Computed values

* BiIn in P4/mmm: PBEsol density 9.358 g/cm³, mean distance to the nearest neighbour 3.331 Å, lattice constant a 3.331 Å, lattice constant c 5.178 Å, mean distance from the Bi site to its 10 nearest neighbours 3.433 Å
* ordered Cd₀.₆Hg₀.₄Se₀.₆Te₀.₄ in Cm: r2SCAN lowest optical phonon at the zone centre (negative if imaginary) 17.78 cm⁻¹
* barium zinc oxide (BaZnO₂) in Cmcm: WC (remark: doubtful: it includes the strain energy of another functional's geometry) formation energy -2.1 eV/atom
* ZnHgTe2 in P3m1: r2SCAN (remark: without LO-TO splitting) highest zone-center phonon 181 cm-1